Simulation summary

PBEsol run on HfPbO2F2 (R3m) finished: reciprocal of the direction-averaged inverse hole effective mass = 3.304 m_0
PBEsol+U run on SnSiO4 (Imm2) (remark: doubtful) finished: reciprocal of the direction-averaged inverse hole effective mass = 3.286 m_0
r²SCAN run on Ge2Bi2Te5 (Cm) (remark: doubtful: the gap is so narrow that the bands may be inverted) finished: reciprocal of the direction-averaged inverse hole effective mass = 0.285 m_0
PW91 run on monoclinic HfO2 (P21/c) finished: reciprocal of the direction-averaged inverse hole effective mass = 2.463 m_0
PBE run on zirconium hafnium oxide ZrHf3O8 (Cmmm) finished: reciprocal of the direction-averaged inverse hole effective mass = 2.081 m_0
PBEsol+U run on CrF2 (P21/c) finished: reciprocal of the direction-averaged inverse hole effective mass = 3.479 m_0, max. atomic spin moment ms = 3.861 μB [expt.: ordered moment = 4 μB (distorted rutile, for Cr)]
PBE+D3 run on magnesium zinc selenide MgZn4Se5 (R3m) finished: reciprocal of the direction-averaged inverse hole effective mass = 0.295 m_0
LDA run on MoWS3Se (P3m1), +1.2% biaxial strain parallel to (0001) finished: reciprocal of the direction-averaged inverse hole effective mass = 0.679 m_0
PBEsol run on niobium oxide Nb2O5 (Pmm2) finished: reciprocal of the direction-averaged inverse hole effective mass = 1.923 m_0
SCAN run on Zr3SiO8 (Amm2) (remark: doubtful) finished: reciprocal of the direction-averaged inverse hole effective mass = 3.290 m_0
r²SCAN run on CsRbAl2Cl6 (F-43m) finished: reciprocal of the direction-averaged inverse hole effective mass = 0.987 m_0
PBEsol run on Ruddlesden–Popper Mn2Ca3O7 (Cmc21), -1.5% [001] uniaxial strain (remark: doubtful) finished: reciprocal of the direction-averaged inverse hole effective mass = 2.856 m_0
PBE+D3(BJ) run on ScSbSe2Te (R3m), +2.25% uniaxial strain along [1-100], other dimensions held finished: reciprocal of the direction-averaged inverse hole effective mass = 0.434 m_0, ΔE vs. the undeformed cell = 3.314 meV per atom, σ (uniaxial, tension positive) = 1.804 GPa
PBE+D3(BJ) run on PtSn3S6Se2 (Cm), pressurized to 1 GPa finished: reciprocal of the direction-averaged inverse hole effective mass = 0.589 m_0
PBE run on cesium rubidium scandium selenide CsRbSc2Se4 (C2/m), -1% [001] uniaxial strain finished: reciprocal of the direction-averaged inverse hole effective mass = 0.395 m_0, ΔE vs. the undeformed cell = 0.538 meV per atom, σ (uniaxial, tension positive) = -0.561 GPa
r²SCAN run on Cd4SeSTe2 (Pm) finished: reciprocal of the direction-averaged inverse hole effective mass = 0.245 m_0
PBEsol run on α-Ga2O3 (R-3c), +2% uniaxial strain along [0001], other dimensions held finished: reciprocal of the direction-averaged inverse hole effective mass = 1.323 m_0, ΔE vs. the undeformed cell = 3.837 meV per atom, σ (uniaxial, tension positive) = 6.694 GPa
PBE run on indium aluminum oxide In3AlO6 (R3) (remark: doubtful) finished: reciprocal of the direction-averaged inverse hole effective mass = 1.711 m_0
LDA run on Al3PAs2 (Imm2) finished: reciprocal of the direction-averaged inverse hole effective mass = 0.274 m_0, shear modulus (VRH average) = 44.95 GPa, polycrystalline Young's modulus (Hill) = 113.3 GPa, Poisson's ratio νH in the Hill approximation = 0.261, HV (empirical estimate) = 6.787 GPa
LAK run on lithium lutetium indium sulfide LiLu4InS8 (F-43m) finished: reciprocal of the direction-averaged inverse hole effective mass = 0.621 m_0
LDA run on strontium tin oxide SrSnO2 (P4mm) finished: reciprocal of the direction-averaged inverse hole effective mass = 0.673 m_0
r²SCAN run on HgAgAsS3 (Cc), -3% biaxial strain parallel to (001) finished: reciprocal of the direction-averaged inverse hole effective mass = 1.000 m_0, ΔE vs. the undeformed cell = 9.163 meV per atom, mean in-plane normal stress in the tension-positive convention = -2.095 GPa
LDA (VWN) run on O3-NaCoO2 (R-3m) finished: reciprocal of the direction-averaged inverse hole effective mass = 4.485 m_0
PBEsol run on sodium tantalum niobium oxide Na2TaNbO6 (P4/mmm) (remark: doubtful) finished: reciprocal of the direction-averaged inverse hole effective mass = 1.642 m_0
PBE run on Cd5S2Se2Te (I-4m2) (remark: doubtful) finished: reciprocal of the direction-averaged inverse hole effective mass = 0.179 m_0
PBEsol run on Ti2N2O (Cmc21) (remark: doubtful) finished: reciprocal of the direction-averaged inverse hole effective mass = 2.021 m_0
PBEsol run on Zn3Mg2S4Se (R3m), uniaxial [11-20] strain of +4.5%, laterally clamped finished: reciprocal of the direction-averaged inverse hole effective mass = 0.609 m_0
SCAN run on HfSiC2 (P3m1) finished: reciprocal of the direction-averaged inverse hole effective mass = 0.981 m_0
PBEsol run on monoclinic GaInO3 (C2/m), -3% biaxial strain parallel to (001) (remark: doubtful) finished: reciprocal of the direction-averaged inverse hole effective mass = 2.198 m_0
PBEsol run on Cd4SiS6 (Cc), +1.5% shear strain between [010] and [001] finished: reciprocal of the direction-averaged inverse hole effective mass = 1.260 m_0, ΔE vs. the undeformed cell = 0.304 meV per atom, τ = 0.285 GPa
PBEsol run on TiHfO4 (Cmmm), -0.8% biaxial strain in the (001) plane finished: reciprocal of the direction-averaged inverse hole effective mass = 1.896 m_0, ΔE vs. the undeformed cell = 1.896 meV per atom, mean in-plane normal stress in the tension-positive convention = -3.106 GPa
r²SCAN run on gallium aluminum nitride Ga5AlN6 (R3), (0001) in-plane biaxial strain of -2.4%, no out-of-plane cell relaxation finished: reciprocal of the direction-averaged inverse hole effective mass = 0.567 m_0, mean in-plane normal stress in the tension-positive convention = -13.36 GPa